Computed values

r²SCAN+D4 gives B6 N1 P5 [#25] a m_e* of 0.37 m₀.